| Formula | System | Theory | Energy relative to the unstrained cell [meV/atom] | Mean in-plane stress, positive in tension [GPa] |
|---|---|---|---|---|
| chalcopyrite CuGaSe2 | +2.25% (110) biaxial strain | DFT-LDA | 9.091 | 3.003 |
| gallium antimonide (GaSb) | -2% (001) biaxial strain | mBEEF | 2.844 | -0.989 |